DFT results

We ran rev-vdW-DF2 on N2H4(ads) → NH2NH(ads) + H(ads) on Mo(110) at a N(CH3)2 precoverage of 4.5 nm⁻² (1.12 nm² cell) (remark: the layer rearranges into a higher form than its reference, and a lower one may exist) and found that its N-H distance in the transition state (breaking bond) is 1.38 Å, its magnitude of the transition state's imaginary frequency (rigid slab) is 1301 cm-1, its net Bader charge on the adsorbate in the transition state is -0.43 e and its zero-point correction to the forward barrier is -0.19 eV.
We ran r²SCAN+rVV10//rev-vdW-DF2 on atomic Si adsorbed on Ru(0001) precovered with 12.6 Si per nm² (1.59 nm² cell) (remark: the same calculation in rev-vdW-DF2 missed its lab check on clean surfaces; the layer has a lower arrangement that the search missed; the search may have missed a lower arrangement of the layer; the clean surface's cell may differ in width) and found that its change in adsorption energy from the clean surface (positive if weaker) is 0.33 eV.